Simulation summary

the reaction MoF6* → MoF5* + F* on Mo(110) precovered with 5.3 H per nm² (1.12 nm² cell) was studied in optB88-vdW//rev-vdW-DF2 (remark: the same calculation in rev-vdW-DF2 missed its lab check on clean surfaces' barriers; any barrier to entering the layer is left out; DFT didn't follow the whole path; the saddle is mainly another motion than the bond's breaking; further bonds break past the saddle), where its Ea,app (from the gas-phase reactant) equals -2.39 eV.
Within r2SCAN+rVV10//rev-vdW-DF2, the surface reaction N2H4(ads) → 2 NH2(ads) on Ru(0001) with 1.3 preadsorbed Cp ligands per nm² (1.59 nm² of surface per periodic cell) (remark: the same calculation in rev-vdW-DF2 missed its lab check on clean surfaces' barriers; any barrier to entering the layer is left out) is found to have an Ea,app (from the gas-phase reactant) of -1.23 eV.